Calculated properties

Calculations on Sc3RhAu2 (space group P-3m1) with BLYP yield an average DOS within approximately ±0.4 eV of the Fermi level of 0.707 states/eV per atom.
Calculations on IrPd (space group P4/mmm) with LDA (VWN) yield an average DOS within approximately ±0.4 eV of the Fermi level of 1.288 states/eV per atom.
Calculations on D022 TaAl3 with PBE yield an average DOS within approximately ±0.4 eV of the Fermi level of 0.196 states/eV per atom.
With PBEsol, we obtain for Nb3W (space group Fm-3m) an average DOS within approximately ±0.4 eV of the Fermi level of 0.992 states/eV per atom and a frequency of the highest optical mode at Γ in the computed cell of 238.3 cm⁻¹.